formula  system  theory  remark  result
initially bare α-Al2O3(1-102), after adsorbing 0.8 HBr per nm²  1.22 nm² cell  r2SCAN+rVV10  from a provisional projection  mean H-O ICOHP (added H bonded to 1 O) -8.58 eV; mean H-O bond order ICOBI (added H bonded to 1 O) 0.69
HBr-treated amorphous HfO$_2$ (bare before treatment, 5.0 HBr/nm² adsorbed)  1.20 nm² surface cell  r2SCAN+rVV10  a rebuilt layer, which a real surface needn't reach; from a provisional projection; one patch of a glass that a learned potential made  mean H-O ICOHP (added H bonded to 1 O) -9.05 eV